First-principles data

FeNi3B4 (Amm2), (010) surface, 5.7 Å film / PBE (remark: doubtful: it includes the strain energy of another functional's geometry) / surface energy 2.8 J/m²
LiAuTe4 (P2/c), (010)-oriented surface, slab thickness = 8.8 Å / PBE+D3(BJ) (remark: doubtful: it includes the strain energy of another functional's geometry) / surface energy 0.5 J/m²
bcc Fe (Im-3m), (110)-oriented surface, slab thickness = 7.9 Å / r²SCAN (remark: doubtful: it includes the strain energy of another functional's geometry) / surface energy 2.5 J/m²; vs measured: Fe (δ, Im-3m): mean surface energy = 1.91 J/m² (at melting point, in argon, zero creep)
NbTaHfC3 (Imm2), (010)-oriented surface, slab thickness = 9.0 Å / PBE (remark: doubtful: it includes the strain energy of another functional's geometry) / surface energy 1.5 J/m²
PtPdSi2 (Pmc21), (010) surface, 12.1 Å film / MACE-MPA-0 (machine-learned potential) / surface energy 1.7 J/m²
CoNiSi4 (C2/m), (100) surface, 18.6 Å film / optB88-vdW (remark: doubtful: it includes the strain energy of another functional's geometry) / surface energy 1.4 J/m²
TiVO4 (I-4m2), (100) surface, 5.7 Å film / PBE / surface energy 0.5 J/m²
bcc K, (110)-oriented surface, slab thickness = 3.7 Å / PBE / surface energy 0.1 J/m²; vs measured: K (bcc, Im-3m): mean surface energy = 0.149 J/m²